Calculated properties

crystal	symmetry	case	observed	functional	remark	E_vac − E_VBM [eV]
HgZn3STe3	P3m1	(11-20) surface, 8.5 Å film	-	HSE12s	-	5.76
tetragonal Sn2CdTe3(1 0 0) surface	I4/mmm, no. 139	8.8 Å film	-	WC	-	4.53
CuInS2	Pna21	(010) surface, 15.5 Å film	CuInS2 (I-42d): ionisation energy = 5.05 eV	r2SCAN	-	5.16
CdHg4Se4Te	I-4m2	(100) surface, 8.8 Å film	-	r2SCAN+D4	-	5.41
AlScO3	-	(010) thin film, about 8 Å thick (on the ordered crystal's own axes), with In for the outermost Sc	-	HISS+SOC	-	7.09
Sr2CrN3	P-1	(001) surface, 6.0 Å film	-	r2SCAN	-	3.30
Cd2SnSiP4	I-4	(100) surface, 5.8 Å film	-	MS1	-	4.85
trigonal TlCsTe(11-20) surface	P3m1, no. 156	12.4 Å film	-	r2SCAN+SOC	-	3.79
HfSnSe4	P21/m	sheet, 1 layer	-	MS-B86bl	-	5.81
tetragonal Ga2SiSe(1 1 0) surface	I-42d, no. 122	8.0 Å film	-	optPBE-vdW	-	5.16
RbNaHgF6	P312	(11-20) surface, 8.8 Å film	-	PBEsol	-	7.67
monoclinic Ga6P5Sb(0 1 0) surface	Cm, no. 8	11.7 Å film	-	PBEsol	-	4.86
tetragonal SrB2C2(1 0 0) surface	P4/mbm, no. 127	10.8 Å film	-	HSE06	-	4.34
InP	-	(100) film, about 14 Å thick, with As for the outermost P	-	HSE06	-	5.34
monoclinic MoWS3Se	C2/m, no. 12	nanosheet, 3 layers	-	r2SCAN+rVV10	doubtful	5.13
NaSrBi	-	(10-10) film, about 7 Å thick (on the ordered crystal's own axes)	-	HSE06	-	3.33
rhombohedral TlLi2AsI6(11-20) surface	R-3, no. 148	10.8 Å film	-	HSE12s	-	6.63
rhombohedral Cd4NaAs3(11-20) surface	R-3m, no. 166	11.1 Å film	-	r2SCAN	-	4.60
trigonal FeCs2F6(11-20) surface	P-3m1, no. 164	9.1 Å film	-	PBEsol	-	5.69
monoclinic VCsS2(0 0 1) surface	C2/c, no. 15	10.3 Å film	-	PBEsol	-	3.90
triclinic Nb2CuO6(1 0 0) surface	P-1, no. 2	3.6 Å film	-	r2SCAN+D3(BJ)	not the ground state	6.38
trigonal MgCa2O3(11-20) surface	P-3m1, no. 164	9.7 Å film	-	HSE06	-	4.71
rhombohedral CoCl3	R-3, no. 148	nanosheet, 1 layer	-	rev-vdW-DF2	-	6.74
rhombohedral Eu2PI(11-20) surface	R-3m, no. 166	4.3 Å film	-	HSE06	-	3.57